Calculated properties

Within r2SCAN+rVV10, the etch step (*C)2CH2 + H(g) → (*C)CH3 + *C• (H• breaking the C-C back bond; once the site has reacted with 1 H2) on H-saturated diamond(100)-(2×1) dimer rows, one H per dimer atom (1.01 nm² cell) is found to have an equilibrium length of the newly formed C-H bond in the optimized product structure of 1.09 angstrom.